compound  system  method  remark  initial-state chemical shift of the Zn 1s binding energy from its mean in the defect-free film [eV]  change in the atom's initial-state Zn 1s binding energy on introducing the defect [eV]
amorphous InGaZnO$_{4}$ generated with a cooling rate of 3 K/ps  Zn atom (neighbours O at 1.96, 2.00, 2.06 and 2.22 Å; H at 1.74 Å; nearest metal In at 2.86 Å; 1.74 Å from the defect) at an O vacancy holding one H (charge -1; as H on metal; the missing O was bonded to 2 Ga and 1 Zn; nearest metals Zn at 1.4 Å, Ga at 1.4 Å, Ga at 2.0 Å, Zn at 3.4 Å and Zn at 3.7 Å)  r2SCAN  not checked against measurements; a learned potential made the glass; it may ionize in a larger cell; metals trap two of the electrons, and in HSE06 such forms are almost never as stable as charge +1; without the cell's charged background, about 0.2 eV higher per unit of positive charge; with the core hole its sign may differ  -0.14  -0.29
amorphous mixed oxide of indium, gallium and zinc in the atomic proportions 3:1:1  Zn atom (bonded to 4 O; 3.48 Å from the defect) at an O vacancy holding one H (charge +1; as H on metal; the missing O was bonded to 1 In and 3 Zn; nearest metals In at 2.0 Å, Zn at 2.1 Å, Zn at 2.2 Å, Zn at 2.7 Å and Zn at 3.2 Å)  r2SCAN  not checked against measurements; a learned potential made the glass; without the cell's charged background, about 0.2 eV higher per unit of positive charge; with the core hole its sign may differ  0.33  0.43
amorphous In-Zn oxide (In:Zn = 1:5)  Zn atom (bonded to 4 O; 2.61 Å from the defect) at an O vacancy holding one H (charge +1; as H on metal; the missing O was bonded to 1 In and 4 Zn; nearest metals Zn at 1.8 Å, Zn at 2.2 Å, In at 2.2 Å, Zn at 2.6 Å and Zn at 2.7 Å)  r2SCAN  not checked against measurements; a learned potential made the glass; without the cell's charged background, about 0.2 eV higher per unit of positive charge; with the core hole its sign may differ  0.38  0.12
amorphous In-Ga-Zn oxide (In:Ga:Zn = 2:1:3)  Zn atom (bonded to 4 O; to 5 O without the defect; 3.89 Å from the defect) at an O vacancy holding one H (charge +1; as H on metal; the missing O was bonded to 1 In and 2 Zn; nearest metals Zn at 2.0 Å, Zn at 2.2 Å, In at 2.5 Å, Zn at 3.0 Å and In at 3.1 Å)  r2SCAN  not checked against measurements; a learned potential made the glass; without the cell's charged background, about 0.2 eV higher per unit of positive charge; with the core hole its sign may differ  -0.39  0.04
amorphous mixed oxide of indium, gallium and zinc in the atomic proportions 1:1:4  Zn atom (bonded to 5 O; to 4 O without the defect; 2.63 Å from the defect) at interstitial H (charge +1; as a hydroxyl; nearest metals Ga at 2.5 Å, Zn at 2.5 Å, Zn at 2.5 Å, Zn at 2.6 Å and Zn at 2.9 Å)  r2SCAN  not checked against measurements; a learned potential made the glass; without the cell's charged background, about 0.2 eV higher per unit of positive charge; with the core hole its sign may differ  -0.09  0.12
amorphous In-Ga-Zn oxide (In:Ga:Zn = 2:1:2)  Zn atom (bonded to 4 O; 3.70 Å from the defect) at interstitial H (charge -1; as a hydroxyl; nearest metals Ga at 2.3 Å, In at 2.4 Å, Zn at 2.7 Å, In at 2.7 Å and Zn at 2.8 Å)  r2SCAN  not checked against measurements; a learned potential made the glass; it may ionize in a larger cell; metals trap two of the electrons, and in HSE06 such forms are almost never as stable as charge +1; without the cell's charged background, about 0.2 eV higher per unit of positive charge; with the core hole its sign may differ  0.18  0.08
non-crystalline In-Zn oxide of metal composition In:Zn = 1:3  Zn atom (bonded to 4 O; 2.81 Å from the defect) at an O vacancy (charge +2; the missing O was bonded to 4 Zn; nearest metals Zn at 2.4 Å, Zn at 2.5 Å, Zn at 2.5 Å, Zn at 2.6 Å and Zn at 2.8 Å)  r2SCAN  not checked against measurements; a learned potential made the glass; without the cell's charged background, about 0.2 eV higher per unit of positive charge; with the core hole its sign may differ  0.36  0.17
amorphous mixed oxide of indium, gallium and zinc in the atomic proportions 2:1:1  Zn atom (bonded to 4 O; to 3 O without the defect; 2.64 Å from the defect) at an O vacancy (charge +2; the missing O was bonded to 2 In and 1 Zn; nearest metals In at 2.5 Å, In at 2.5 Å, Zn at 2.6 Å, Ga at 2.7 Å and Ga at 3.4 Å)  r2SCAN  not checked against measurements; a learned potential made the glass; without the cell's charged background, about 0.2 eV higher per unit of positive charge; with the core hole its sign may differ  0.15  -0.30